[rev-vdW-DF2] graphite (C) (P63/mmc), neutral C interstitial, 36-atom cell: displacement d_max of the most displaced host atom = 0.759 Å
[DFT-PBE] LaGaSc2O6 (R3, no. 146), point defect H_i (q = 0), cell size N_atoms = 40: displacement d_max of the most displaced host atom = 0.253 Å
[DFT-PBEsol] CoNiSi4 (P4/mmm, no. 123), point defect H_i (q = 0), cell size N_atoms = 24: displacement d_max of the most displaced host atom = 0.226 Å
[DFT (r2SCAN)] Y2TaNbO8 (C2, no. 5), point defect Va_O (q = 0) (site 1 of 4), cell size N_atoms = 24: displacement d_max of the most displaced host atom = 0.100 Å